| crystal | system | functional | remark | Al 2p3/2 binding energy (referenced to the vacuum level of the adsorbate-free surface, calibrated to one measured line) [eV] |
|---|---|---|---|---|
| AlN(10-10), with one OH on each top Al and one H on each top N | Al atom (bonded to 3 C, and to O of the surface) of intact adsorbed AlMe3, coverage 1.08 per nm² | PBEsol ΔSCF on r2SCAN+rVV10 geometries | its lab check passed, but had no case like this; the surface is metastable, as it has a lower form; its calibration, in a metal, may not carry over | 76.79 |
| hydroxyl-terminated α-Al₂O₃(0001) at a bridging OH coverage of 15.3 nm⁻² | Al atom (bonded to 3 O, and to O of the surface) of intact adsorbed Al(OMe)3, coverage 0.73 × 10¹⁴ cm⁻² | HSE06 ΔSCF on r2SCAN+rVV10 geometries | its lab check passed, but had no case like this; its calibration, in a metal, may not carry over | 78.28 |